Task: estimate the DFT-HSE06 result for interstitial H atom in the vicinity of the a-ZrO₂/a-Al₂O₃ interface (distance to interface 1 = 0.6 Å, in a-Al₂O₃, CN(O) = 1 at q = +1, CN(Al) = 1 and CN(Zr) = 1 at q = -1) (remark: one site in one model; this method missed its lab check).
Answer: defect level (+1/-1) above E_V of a-ZrO₂ 3.80 eV, E_c − E(+1/-1), amorphous ZrO₂ 1.27 eV, defect level (+1/-1) above E_V of a-Al₂O₃ 3.82 eV and E_c − E(+1/-1), amorphous Al₂O₃ 1.61 eV